Ta-Nb compound Ta5Nb (Pmmm)
functional: PET-MAD-S 1.6 (machine-learned potential)
lowest Γ-point phonon frequency excluding acoustic modes (imaginary reported as negative): -64.87 1/cm

molybdenum monoarsenide (I41md)
functional: rev-vdW-DF2
lowest Γ-point phonon frequency excluding acoustic modes (imaginary reported as negative): 119.8 1/cm

NbTa2 (P-3m1)
functional: DFT-PBEsol
lowest Γ-point phonon frequency excluding acoustic modes (imaginary reported as negative): 96.51 1/cm

In2PAs (P-4m2), pressure: 1 GPa
functional: GFN1-xTB (tight binding)
lowest Γ-point phonon frequency excluding acoustic modes (imaginary reported as negative): 25.49 1/cm